First-principles data

The (001) surface of BaPb (Cmcm) (ending in BaPb over BaPb) was studied in r2SCAN, where its work function equals 2.95 eV.